Q: What does HSE06+D3(BJ) give for 1T''-VTe2 [C2/m]?
A: The calculated VBM–CBM gap is 0.00 eV.

Task: estimate the RS-DDH result for PbS [Cmcm] (under 2 GPa pressure).
Answer: calculated VBM–CBM gap 1.38 eV
When PbS (Fm-3m) at ambient pressure is measured, the band gap is 0.41 eV (bulk).

Task: estimate the rev-vdW-DF2 result for N2O [Pnma] ([001]–[100] shear strain: +2.25%).
Answer: calculated VBM–CBM gap 5.66 eV

Task: estimate the HSE06 result for Fe13Ge3 [Pm-3m] (uniaxial strain ∥ [111]: +3%, transverse dimensions constant).
Answer: calculated VBM–CBM gap 0.00 eV

Q: What does HSE06 give for CsCdCoH6 [P312] (at 6 GPa)?
A: The calculated VBM–CBM gap is 3.38 eV.

Task: estimate the r²SCANh result for In2AlP2As [P3m1].
Answer: calculated VBM–CBM gap 1.57 eV

Q: What does HSE06 give for Hf2PdO [Cmcm] (using the Hf2PdN cell parameters)?
A: The calculated VBM–CBM gap is 0.00 eV.

Q: What does GW (G0W0 from PBE) give for In2SeS [P-6m2] (+2% biaxial strain in the (0001) plane)?
A: The calculated VBM–CBM gap is 0.76 eV.

Task: estimate the HSE06 result for FeCoSi [Pnma] (under 2.5 GPa pressure).
Answer: calculated VBM–CBM gap 0.00 eV

Task: estimate the AM05 result for MoAs [Cmcm].
Answer: calculated VBM–CBM gap 0.00 eV

Task: estimate the r2SCAN result for Y2Co5As2 [P4/mmm].
Answer: calculated VBM–CBM gap 0.00 eV

Task: estimate the r²SCANh result for monoclinic benzene (C6H6).
Answer: calculated VBM–CBM gap 5.20 eV

Q: What does r2SCAN give for Bi2SO5 [P1] (under 5 GPa pressure)?
A: The calculated VBM–CBM gap is 2.37 eV.

Q: What does HSE06 give for Ag5SbO4Se [P4/nmm]?
A: The calculated VBM–CBM gap is 0.80 eV.

Q: What does r2SCAN give for LaAgSeSO8 [P3m1] (+2.4% (0001) biaxial strain, out-of-plane dimension fixed)?
A: The calculated VBM–CBM gap is 3.14 eV.

Task: estimate the r2SCAN result for CsScMnCl6 [P312] (using the CsScMnBr6 cell parameters).
Answer: calculated VBM–CBM gap 3.22 eV

Task: estimate the HISS result for LaNiO2 [P4/mmm] (+2.4% uniaxial strain along [001], other dimensions held).
Answer: calculated VBM–CBM gap 0.00 eV

Q: What does HSE06 give for Y2Ni2O7 [Fd-3m]?
A: The calculated VBM–CBM gap is 1.88 eV.

Q: What does HSE06+D3 give for ZrSe3 [P21/m]?
A: The calculated VBM–CBM gap is 1.13 eV.
Measurements on it find an optical gap of 1.2 eV (ZrSe3 type, optical absorption).

Q: What does optB88-vdW give for Hf3ZrS8 [R-3m] (+1.2% strain applied along the [1-100] axis)?
A: The calculated VBM–CBM gap is 0.97 eV.

Task: estimate the HSE06 result for ScSn2TaO6 [Fm-3m].
Answer: calculated VBM–CBM gap 2.79 eV

Q: What does sX-LDA give for In3Al2AsSb4 [C2]?
A: The calculated VBM–CBM gap is 0.55 eV.

Task: estimate the HISS result for FePdSe4 [R-3].
Answer: calculated VBM–CBM gap 0.00 eV

Q: What does HSE06 give for Pb3MoO6 [C2/m] (-2% equibiaxial strain in (001))?
A: The calculated VBM–CBM gap is 2.03 eV.